Q: What does r2SCAN+rVV10 give for GaSb(111)A (F-43m)/CsO(010) (Immm)?
A: The work of separation per unit area is 0.703 J m-2, the smallest cross-interface atomic separation is 2.05 Å and the interface dipole potential step ΔV is 2.47 eV.

Q: What does r2SCAN give for Zn4BeSi2O8(O2) (P21)?
A: The average volume per atom is 11.3 Å3/atom.

Q: What does r2SCAN give for TaWC2 (P-6m2) (remark: the magnetic order is undecided)?
A: The net magnetization is 0.10 μB/atom.

Q: What does r2SCAN+rVV10 give for In(110) (I4/mmm)/AlN(10-10) (P63mc), fit 2?
A: The smallest cross-interface atomic separation is 2.26 Å and the interface dipole potential step ΔV is 0.212 eV.